Formula; Symmetry; Case; Theory; Result; measured
β-NaFeO2-type zinc germanium dinitride; -; +2% [001] uniaxial strain, lateral dimensions fixed; mBJ; calculated electronic band gap 2.78 eV; unstrained ZnGeN2 (orthorhombic, Pna21): band gap 3.3 eV (direct)
ordered In₀.₃₇₅Ga₀.₆₂₅As; R3m; R3m ordering, 12% unlike pairs; PET-OMAD-S (machine-learned potential); configurational energy relative to the ordered R3m structure containing 38% unlike pairs -0.212 meV/atom; -